Computed values

1. SnMo5O8 (P2_1/c): HSE06 formation energy from the elements -1.6 eV/atom
2. BeGa2S4 (I-42m): r2SCAN ion-clamped dielectric constant (r²SCAN) 5.50